First-principles data

Task: estimate the ωB97M-V//ωB97X-D3(BJ) result for gaseous SbF (name: antimony monofluoride).
Answer: Sb 5p component of the MO emptied upon vertical ionization 92 %, F 2p component of the MO emptied upon vertical ionization 6 % and rms radius of the orbital vacated by ionization without geometry relaxation 1.6 Å

Task: estimate the ωB97M-V//ωB97X-D3(BJ) result for gaseous SbF2 (name: antimony difluoride).
Answer: Sb 5p component of the MO emptied upon vertical ionization 86 %, F 2p component of the MO emptied upon vertical ionization 11 % and rms radius of the orbital vacated by ionization without geometry relaxation 1.6 Å

Task: estimate the ωB97M-V//ωB97X-D3(BJ) result for gaseous SbH2(vinyl) (name: dihydrido(vinyl)antimony).
Answer: Sb 5p component of the MO emptied upon vertical ionization 63 %, Sb 5s component of the MO emptied upon vertical ionization 15 %, H 1s component of the MO emptied upon vertical ionization 11 %, C 2p component of the MO emptied upon vertical ionization 9 % and rms radius of the orbital vacated by ionization without geometry relaxation 1.8 Å

Task: estimate the ωB97M-V//ωB97X-D3(BJ) result for gaseous Sb(CF3) (name: (trifluoromethyl)antimony).
Answer: Sb 5p component of the MO emptied upon vertical ionization 95 % and rms radius of the orbital vacated by ionization without geometry relaxation 1.6 Å

Task: estimate the ωB97M-V//ωB97X-D3(BJ) result for gaseous SbH3 (name: antimony trihydride).
Answer: Sb 5p component of the MO emptied upon vertical ionization 67 %, Sb 5s component of the MO emptied upon vertical ionization 17 %, H 1s component of the MO emptied upon vertical ionization 15 % and rms radius of the orbital vacated by ionization without geometry relaxation 1.6 Å

Q: What does ωB97M-V//ωB97X-D3(BJ) give for gaseous SbEt2 (name: diethylantimony)?
A: The Sb 5p component of the MO emptied upon vertical ionization is 94 % and the rms radius of the orbital vacated by ionization without geometry relaxation is 1.8 Å.

Task: estimate the ωB97M-V//ωB97X-D3(BJ) result for gaseous SbH2(NCO) (name: dihydrido(isocyanato)antimony).
Answer: Sb 5p component of the MO emptied upon vertical ionization 41 %, N 2p component of the MO emptied upon vertical ionization 21 %, Sb 5s component of the MO emptied upon vertical ionization 14 %, O 2p component of the MO emptied upon vertical ionization 10 %, H 1s component of the MO emptied upon vertical ionization 10 % and rms radius of the orbital vacated by ionization without geometry relaxation 2.1 Å

Task: estimate the ωB97M-V//ωB97X-D3(BJ) result for gaseous SbFCl (name: chlorofluoroantimony).
Answer: Sb 5p component of the MO emptied upon vertical ionization 82 %, Cl 3p component of the MO emptied upon vertical ionization 10 %, F 2p component of the MO emptied upon vertical ionization 5 % and rms radius of the orbital vacated by ionization without geometry relaxation 1.8 Å